{"formula": "AlCoRuZr", "sg": "F-43m", "case": "cell parameters taken from ZrRuCoGa", "xc": "PET-OMat-S (machine-learned potential)", "Hill shear modulus [GPa]": 86.35, "E_Hill [GPa]": 222.5, "stiffness matrix element C11 [GPa]": 297.7, "stiffness matrix element C12 [GPa]": 114.3, "stiffness matrix element C44 [GPa]": 82.96, "Poisson's ratio ν_H in the Hill approximation": 0.289}
{"formula": "Ag2SiTe3", "sg": "Imm2", "xc": "r2SCAN meta-GGA", "mean atomic volume [Å³/atom]": 31}
{"formula": "IrCoNb2", "sg": "Pmn21", "case": "biaxially strained by -3% in the (010) plane", "xc": "PET-MAD-S 1.6 (machine-learned potential)", "remark": "doubtful: it relaxed to a cell whose proportions differ from the given one's by over 8%", "E_strain [meV per atom]": 9.306, "mean in-plane stress (negative in compression) [GPa]": -3.849}
{"formula": "TiCaCl6", "sg": "R-3m", "xc": "r²SCAN+D3(BJ)", "remark": "doubtful: it relaxed to a cell whose proportions differ from the given one's by over 8%", "softest optical mode frequency at q = 0 (negative if unstable) [1/cm]": -34.09, "orientationally averaged electronic relative permittivity ε_r,∞": 2.854, "static refractive index n(0) averaged over directions": 1.690, "refractive index difference n_e − n_o": 0.157}
{"formula": "In6ZrHf", "sg": "I4mm", "xc": "r2SCAN meta-GGA", "mass per unit volume [g/cm^3]": 8.981, "mean NN distance [Å]": 3.051}
{"formula": "SrFeSb2O6", "sg": "R3", "xc": "DFT (PBEsol)", "formation energy [eV/atom]": -1.6}
{"formula": "NbZr4N4", "sg": "I4/m", "case": "cell parameters taken from Ti4NbN4", "xc": "DFT (PBEsol)", "incompressibility [GPa]": 511}
{"formula": "MgV2O5", "sg": "Cmcm", "case": "at 6 GPa", "xc": "r2SCAN meta-GGA", "calculated band gap [eV]": 1.2}
{"formula": "Ni7Mo", "sg": "Fm-3m", "case": "biaxially strained by -4.5% in the (001) plane", "xc": "EAM (force field)", "E_strain [meV per atom]": 29.32, "mean in-plane stress (negative in compression) [GPa]": -10.41}
{"formula": "Rh2TaMg", "sg": "Fm-3m", "xc": "DFT-LDA", "density of states within about 0.2 eV of the Fermi energy [states/eV per atom]": 0.775, "Fermi-surface average of v_F [10⁵ m/s]": 3.063}
{"formula": "InPt7", "sg": "Fm-3m", "xc": "DFT (PBEsol)", "mean atomic volume [Å³/atom]": 15}
{"formula": "CaTiH6", "sg": "R-3m", "xc": "PET-MAD-S 1.6 (machine-learned potential)", "softest optical mode frequency at q = 0 (negative if unstable) [1/cm]": -552.0}
{"formula": "Ag2CuN", "sg": "C2/m", "xc": "PBEsol+DMFT", "largest screened d-shell local moment in the paramagnetic phase [μ_B]": 0.006, "max. instantaneous d moment [μ_B]": 0.539, "quasiparticle mass enhancement 1/Z": 1.013}
{"formula": "CoB", "sg": "P63/mmc", "xc": "DFT-LDA", "formation energy [eV/atom]": -0.4}
{"formula": "V6AlSn", "sg": "P-3", "xc": "DFT (PBEsol)", "mean atomic volume [Å³/atom]": 14}
{"formula": "AuCl3", "sg": "P21/c", "case": "biaxially strained by +2% in the (001) plane", "xc": "r²SCAN+D3(BJ)", "remark": "doubtful", "m_h* (harmonic average over directions) [mₑ]": 2.374}